surface reaction CH2NCH_ads → CH2NC_ads + H_ads on NiSi(111), Ni/Si termination | rev-vdW-DF2 | C-H bond length in the transition state (breaking bond) 1.65 Å | magnitude of the imaginary frequency at the transition state in the rigid-slab approximation 878 1/cm | net Bader charge on the adsorbate in the activated complex -1.98 e | ZPE correction to E_a,fwd -0.15 eV
the reaction cyclo[CH2CH2CH2CH2CHCH]* → cyclo[CH2CH2CH2CHCHCH]* + H* on Ru(10-11) | rev-vdW-DF2 | C-H bond length in the transition state (breaking bond) 1.45 Å | magnitude of the imaginary frequency at the transition state in the rigid-slab approximation 732 1/cm | net Bader charge on the adsorbate in the activated complex -0.24 e | ZPE correction to E_a,fwd -0.11 eV
reaction Co(iPr-amd)* + O* → Co(CH3CH(CH2)NC(CH3)NCH(CH3)CH3)* + OH* on Co(0001), iPr-amd: N,N'-diisopropylacetamidinate | rev-vdW-DF2 | C-H bond length in the transition state (breaking bond) 1.48 Å | length of the forming H-O bond in the transition state 1.17 Å | magnitude of the imaginary frequency at the transition state in the rigid-slab approximation 1118 1/cm | net Bader charge on the adsorbate in the activated complex -1.07 e | ZPE correction to E_a,fwd -0.16 eV
the reaction CH2N* → HCN* + H* on Al/Co-terminated CoAl(110) | rev-vdW-DF2 | C-H bond length in the transition state (breaking bond) 1.36 Å | magnitude of the imaginary frequency at the transition state in the rigid-slab approximation 424 1/cm | net Bader charge on the adsorbate in the activated complex -1.28 e | ZPE correction to E_a,fwd -0.16 eV
reaction Ni(EtCp)2* → Ni(cyclo[C(CHCH3)CHCHCHCH])(EtCp)* + H* on Ni(111) | rev-vdW-DF2 | C-H bond length in the transition state (breaking bond) 1.46 Å | magnitude of the imaginary frequency at the transition state in the rigid-slab approximation 835 1/cm | net Bader charge on the adsorbate in the activated complex -0.08 e | ZPE correction to E_a,fwd -0.17 eV
decomposition of surface-bound CH3CH2CH2CH2 to surface-bound CH3CH2CH2CH and hydrogen adatom on Rh(211) | rev-vdW-DF2 | C-H bond length in the transition state (breaking bond) 1.64 Å | magnitude of the imaginary frequency at the transition state in the rigid-slab approximation 768 1/cm | net Bader charge on the adsorbate in the activated complex -0.15 e | ZPE correction to E_a,fwd -0.11 eV
C2H5* -> CH3CH* + H* on γ-TiAl(110) with Al termination | rev-vdW-DF2 | C-H bond length in the transition state (breaking bond) 1.50 Å | magnitude of the imaginary frequency at the transition state in the rigid-slab approximation 997 1/cm | net Bader charge on the adsorbate in the activated complex -1.50 e | ZPE correction to E_a,fwd -0.21 eV
surface reaction CH3CC_ads → CH2CC_ads + H_ads on RhAl(110), Al/Rh termination | rev-vdW-DF2 | C-H bond length in the transition state (breaking bond) 1.75 Å | magnitude of the imaginary frequency at the transition state in the rigid-slab approximation 570 1/cm | net Bader charge on the adsorbate in the activated complex -0.97 e | ZPE correction to E_a,fwd -0.20 eV
CCHCHCHCCC* + O* → CCCHCHCCC* + OH* on Mo(110) | rev-vdW-DF2 (remark: the barrier may be far too high, as the path may not begin at the reactant's lowest pose) | C-H bond length in the transition state (breaking bond) 1.61 Å | length of the forming H-O bond in the transition state 1.35 Å | magnitude of the imaginary frequency at the transition state in the rigid-slab approximation 1597 1/cm | net Bader charge on the adsorbate in the activated complex -3.64 e | ZPE correction to E_a,fwd -0.15 eV
the reaction CH2CHCCH* → CH2CHCC* + H* on Al-terminated Al3Ta(110) | rev-vdW-DF2 | C-H bond length in the transition state (breaking bond) 1.80 Å | magnitude of the imaginary frequency at the transition state in the rigid-slab approximation 873 1/cm | net Bader charge on the adsorbate in the activated complex -3.29 e | ZPE correction to E_a,fwd -0.16 eV
the reaction CH2CHCHCHCHCHCC* + O* → CHCHCHCHCHCHCC* + OH* on Cu(111) | rev-vdW-DF2 | C-H bond length in the transition state (breaking bond) 1.41 Å | length of the forming H-O bond in the transition state 1.25 Å | magnitude of the imaginary frequency at the transition state in the rigid-slab approximation 1502 1/cm | net Bader charge on the adsorbate in the activated complex -1.78 e | ZPE correction to E_a,fwd -0.18 eV
surface decomposition of CHCHCHCCH* to CHCCHCHC* + H* on the Si termination of NbSi2(10-12) | rev-vdW-DF2 | C-H bond length in the transition state (breaking bond) 1.54 Å | magnitude of the imaginary frequency at the transition state in the rigid-slab approximation 1116 1/cm | net Bader charge on the adsorbate in the activated complex -3.09 e | ZPE correction to E_a,fwd -0.17 eV